{"formula": "Hg5S4Se", "sg": "Cm", "xc": "r2SCAN", "mean distance from the Hg site to its 4 nearest neighbours [Å]": 2.589}
{"formula": "Cd2HgSeTe2", "sg": "Cm", "xc": "r2SCAN", "mean distance from the Hg site to its 4 nearest neighbours [Å]": 2.799}
{"formula": "CdHg4Se4Te", "sg": "Cm", "xc": "PBEsol", "mean distance from the Hg site to its 4 nearest neighbours [Å]": 2.695}
{"formula": "AgHgAlTe3", "sg": "Cm", "xc": "HSE06", "mean distance from the Hg site to its 4 nearest neighbours [Å]": 2.836}